Computed values

- hydroxylated monoclinic HfO2(-111) with terminal and bridging OH densities of 2.3 and 2.3 nm⁻² respectively, band of the Mo-C stretch of C bonded to Mo and O (one mode per cell) at the reacting site after the step Mo(CO)6 → Mo(CO)5* + CO, cell area 1.3 nm²: rev-vdW-DF2 (remark: such values missed their lab check in r2SCAN+rVV10; the product may have lower forms) harmonic frequency ω 472 cm-1
- bare W(110), full inhibitor layer of benzaldehyde (bound by benzaldehyde → C7H5O* + ½ H2), 1.48 nm² cell, 2.0 molecules per nm²: rev-vdW-DF2//r²SCAN+rVV10 (remark: r2SCAN+rVV10 missed its lab check on layers' densities and losses) reaction energy per molecule, averaged over the layer -3.50 eV, ΔE for re-adding the most weakly bound molecule to the layer -3.44 eV
- 4H-SiC (P63mc), Cl on C's site, 4H polytype, hexagonal (h) C site, charge +3, no free-carrier scattering, 1e20 defects/cm³: PBEsol (partly with r²SCAN force constants) + T-matrix and Boltzmann transport (remark: the same calculation in r2SCAN missed its lab check on dopants that give free carriers; the defect's scattering is probably a little low; from a small supercell, whose images affect the defect strongly) mean phonon scattering rate at 2 THz due solely to defect-induced IFC changes 0.16 ns⁻¹, mean phonon scattering rate at 3 THz due solely to defect-induced IFC changes 0.89 ns⁻¹, mean phonon scattering rate at 4 THz due solely to defect-induced IFC changes 3.2 ns⁻¹, mean phonon scattering rate at 6 THz due solely to defect-induced IFC changes 41 ns⁻¹, mean phonon scattering rate at 8 THz due solely to defect-induced IFC changes 140 ns⁻¹, mean phonon scattering rate at 12 THz due solely to defect-induced IFC changes 85 ns⁻¹
- reaction HCOOH* → HCO* + OH* on Ru(0001) precovered with 1.3 (EtCp) per nm², surface cell area 1.59 nm²: harmonic transition-state theory on optB88-vdW//rev-vdW-DF2 (remark: the same calculation in rev-vdW-DF2 missed its lab check on clean surfaces' barriers; an adsorbed state may be short-lived) 300 °C reverse rate constant per site at unit coverages, log10(k/s⁻¹) 5.2
- aqueous cleavage of the Si-O bond of Si(OPO(OH)2)(OSiH3)2-OSiH3 (a cluster model of SiO2) by HF2⁻, 1 M etchant, 3 more waters treated explicitly, associative channel: r²SCAN-D4/SMD//B3LYP-D4 (remark: this method missed its lab check) free energy of the product complex with respect to the isolated reactants at 25 °C -27.5 kJ mol⁻¹
- Mo(110) with half a monolayer of O adsorbed at three-fold hollows in a (2×1) pattern, surface Mo atom (bonded to 2 O and 10 Mo, and to N of the adsorbate; 1.0 Å below the adsorbate-free surface's top heavy atom) beside intact adsorbed pyridine, surface concentration Γ = 0.89 nm⁻²: r²SCAN ΔSCF on r²SCAN+rVV10 geometries (remark: its lab check passed, but had no case like this) Fermi-referenced Mo 3d5/2 XPS binding energy calibrated to a single measured peak 228.41 eV, Mo 3d5/2 chemical shift referenced to the substrate's own Mo 3d5/2 line 0.51 eV, Mo 3d5/2 BE shift from the substrate line (initial-state part only) 0.58 eV, final-state contribution to the Mo 3d5/2 core-level shift relative to the substrate peak -0.07 eV
- InGaZnO4 (P2/m, #10), vacancy–Li defect pair (V_O–Li_Zn), ordered cations, at the O site with nearest neighbours 3 In + 1 Zn (d_avg = 2.12 Å), spin moment 1 μB in the 0 charge state and 0 μB in the -1 charge state: DD-r²SCAN (remark: one charge is never the lowest (negative U); such values missed their lab check) Franck–Condon shift d_FC in charge state 0, from the geometry of charge state -1 1.04 eV, dimensionless Huang–Rhys coupling constant S for the defect relaxing in charge state 0 from its charge -1 geometry 41, effective phonon energy ħΩ in charge state 0, along the 0/-1 configuration coordinate 21 meV, Franck–Condon shift d_FC in charge state -1, from the geometry of charge state 0 0.85 eV, dimensionless Huang–Rhys coupling constant S for the defect relaxing in charge state -1 from its charge 0 geometry 31, effective phonon energy ħΩ in charge state -1, along the 0/-1 configuration coordinate 22 meV
- antipolar orthorhombic (Pbca) HfO2 with Pb on 6.25% of the cation sites and compensating vacancies on 3.12% of the O sites, stress-free, one quasi-random Hf30Pb2O62 cell: LDA (remark: not checked against measurements) shortest cell edge in the pseudocubic setting 4.933 Å, intermediate pseudocubic lattice parameter 5.041 Å, longest pseudocubic lattice parameter 5.201 Å